Calculated properties

Task: estimate the B3LYP-D4/C-PCM with no outer waters result for aqueous [Hg(CH3N5)(OH)(H2O)2]⁺ (distorted seesaw, singlet, ligand bound by 1 ring N, protonated at ring N; ligand, in any protonation state: 5-aminotetrazolate).
Answer: bond length r(O-H) at the H bearing the most positive charge 0.970 Å, E<sub>ZPE</sub> 325.9 kJ mol⁻¹ and CN(Hg) 4

Task: estimate the transition-state theory on rev-vdW-DF2//r²SCAN+rVV10 result for the etch step (*Ge)(*GeH)(*Si)Si(OH) + HF(g) → (*Ge)(*GeH)(*Si)SiF + H2O(g) (HF replacing OH) on (OH + H)/Si<sub>0.5</sub>Ge<sub>0.5</sub>(100) (one Si–OH and one Ge–H per dimer, alternate sides of the row) (at the Si that starts bonded to O at 1.66, Si at 2.36, Ge at 2.40 and Ge at 2.47 Å, whose 1.66 Å bond breaks, 1.22 nm² cell) (remark: r2SCAN+rVV10 missed its lab check on barriers; one random arrangement of the alloy).
Answer: log10 of the reaction rate per free site in s⁻¹ from the gas phase at 1 Torr and 250 °C -1.6, log10 of the reaction rate per free site in s⁻¹ from the gas phase at 1 Torr and 600 °C 0.0, common logarithm of the rate coefficient in s⁻¹ for crossing the barrier from the adsorbed state at 25 °C -4.9, common logarithm of the rate coefficient in s⁻¹ for crossing the barrier from the adsorbed state at 250 °C 2.4 and common logarithm of the rate coefficient in s⁻¹ for crossing the barrier from the adsorbed state at 600 °C 6.3

Q: What does harmonic transition-state theory on RPBE//rev-vdW-DF2 give for the loss of bromine from Al(N(CH<sub>3</sub>)<sub>2</sub>)3Br* to form Al(N(CH<sub>3</sub>)<sub>2</sub>)3* and Br* on aluminum-terminated Al<sub>3</sub>Ti(110)?
A: The 200 °C forward rate constant, log10(k/s⁻¹) is 8.5, the 300 °C forward rate constant, log10(k/s⁻¹) is 9.4, the 400 °C forward rate constant, log10(k/s⁻¹) is 10.0 and the 300 °C reverse rate constant per site at unit coverages, log10(k/s⁻¹) is 3.4.

Q: What does transition-state theory on r²SCAN+rVV10 give for the reaction Zr-O + H2O → Zr-OH + H-O of one molecule with one Zr-O bond in non-crystalline Zr<sub>2</sub>Al<sub>2</sub>O<sub>7</sub> (at one 2.06 Å bond picked as typical, with the attacked Zr bonded to 8 O, and the leaving O to 3 Zr at angles of 111° and 121° to the bond) (remark: not checked against measurements; a learned potential made the glass; other bonds change too; the search is unsure in glasses with a metal; the highest of 2 saddles; rough, as the saddle's unstable mode wasn't resolved; the attacked bond doesn't fully break; a higher saddle may lie on the way; no tunnelling or back reaction)?
A: The log₁₀ k<sub>eff</sub> (effective rate per bond in s⁻¹, equilibrium with 1 bar gas, 400 °C) is -10.3 and the log₁₀ k<sub>eff</sub> (effective rate per bond in s⁻¹, equilibrium with 1 bar gas, 900 °C) is -3.8.

Q: What does LAK give for interstitial-type B defect in an electrode/dielectric/electrode stack of Ru(0001) and amorphous HfO<sub>2</sub> (1.5 Å from the electrode's outer plane at interface 1, 10.5×10¹³ per cm²) (remark: one site in one model; not checked against measurements)?
A: The formation energy at the electrode's Fermi level (against α-rhombohedral B) is -0.70 eV.

Q: What does PBEsol on r²SCAN+rVV10 geometries give for paired Sc_Al substituents at the 180° DW on (10-10) in wz-AlN (the zigzag inversion boundary IDB*, charge 0, defect at (0.333, 0.667, 0) and (0.333, -0.333, 0) of the non-polar parent's cell, one defect per 93 Å² of wall) (remark: not checked against measurements)?
A: The defect–domain-wall binding energy (positive = attractive) is 0.126 eV and the defect energy offset between the two domains, magnitude is 0.001 eV.

Q: What does r²SCAN+rVV10 give for the coincidence interface of Ir(111) with O-terminated α-quartz SiO2(0001) (matched at 13:4 surface cells, rotated by 13.9°, SiO2 strained by -0.4% and -0.4%) (remark: not checked against measurements; an idealized interface; the partner has distorted; the bare oxygen-rich face may have a lower form)?
A: The W<sub>sep</sub>, cleavage plane in Ir behind its interfacial layer is 5.97 J m⁻².

Q: What does DFT (r2SCAN) give for the Σ55 (9-52)[11-2] symmetric tilt grain boundary in bcc Mo?
A: The minimum Mo–Mo separation is 2.40 Å.

Task: estimate the LAK on r²SCAN geometries result for an O atom (bonded to 1 In and 3 Zn; 2.70 Å from the defect) at interstitial H (charge -1; as a hydroxyl; nearest metals Zn at 2.5 Å, In at 2.5 Å, Zn at 2.6 Å, Zn at 2.6 Å and In at 2.7 Å) in amorphous In-Ga-Zn-O (In:Ga:Zn = 1:1:4) (remark: such values missed their lab check; a learned potential made the glass; it may ionize in a larger cell; metals trap two of the electrons, and in HSE06 such forms are almost never as stable as charge +1; includes a lasting rearrangement of the glass).
Answer: NQCC C_Q for ¹⁷O -1.61 MHz

Q: What does optB88-vdW//rev-vdW-DF2 give for H abstraction from adsorbed BHOC(CH<sub>3</sub>)(CHC(CH<sub>3</sub>)(O)), giving BOC(CH<sub>3</sub>)(CHC(CH<sub>3</sub>)(O))* + H*, on Ir(211) (remark: not checked against measurements)?
A: The reaction energy for separately adsorbed reactants and products is -0.81 eV.

Task: estimate the RPBE//r²SCAN+rVV10 result for the removal of one surface atom as GaBr3(g) on initially bare amorphous InGaZnO4, after adsorbing 6.0 HBr per nm² (1.16 nm² cell) (remark: not checked against measurements; a rebuilt layer, which a real surface needn't reach; an upper bound; one patch of a glass that a learned potential made).
Answer: lowest removal energy found among the sites, with any ligands supplied by the surface 1.48 eV

Task: estimate the hybrid DFT (HSE06) result for a substitutional F impurity at the O site complexed with an O vacancy in baddeleyite-type HfO<sub>2</sub> (on the O site with 4 Hf neighbours at a mean 2.20 Å and the O site with 3 Hf neighbours at a mean 2.08 Å, net spin 0 μB at charge +1 and 1 μB at charge 0) (remark: such energies were too low in their lab check).
Answer: vertical excitation energy from the defect level to the CBM, initial charge state 0 1.56 eV

Q: What does a collision-limit estimate on CCSD(T)//PBE0-D3(BJ) with Lindemann falloff give for the gas-phase reaction MoO2I → MoOI + O (remark: not checked against measurements)?
A: The log10 of the upper-bound rate coefficient in s⁻¹ (300 °C, 100 Pa N<sub>2</sub> buffer gas) is -40.9.

Q: What does DFT (r2SCAN) give for hexagonal CuS (r2SCAN structure)?
A: The ballistic conductance per unit area across the (0001) plane is 0.143 ×10¹⁵ S/m², the ballistic conductance per unit area across the (10-10) plane is 0.419 ×10¹⁵ S/m², the ballistic conductance per unit area across the (11-20) plane is 0.423 ×10¹⁵ S/m² and the ballistic conductance per unit area across the (10-11) plane is 0.411 ×10¹⁵ S/m².

Q: What does scalar-relativistic r²SCAN give for an isolated pair of neutral P and Cd atoms (lowest electronic state found, spin-unrestricted)?
A: The N<sub>α</sub> − N<sub>β</sub> at R = 1.2 Å is 1, the N<sub>α</sub> − N<sub>β</sub> at R = 1.3 Å is 1, the N<sub>α</sub> − N<sub>β</sub> at R = 1.4 Å is 1, the N<sub>α</sub> − N<sub>β</sub> at R = 1.5 Å is 1, the N<sub>α</sub> − N<sub>β</sub> at R = 1.6 Å is 1 and the N<sub>α</sub> − N<sub>β</sub> at R = 1.8 Å is 1.

Task: estimate the PBEsol ΔSCF on r²SCAN geometries result for a substitutional O impurity at the S site complexed with a S vacancy in 2H-MoS<sub>2</sub> (2H polytype, at the measured lattice, charge 0, atom: S with 3 Mo at 2.40 to 2.43 Å, 3.1 Å from the defect) (remark: such values missed their lab check, which had only other elements).
Answer: S 2p binding energy shift with respect to the pristine bulk 0.01 eV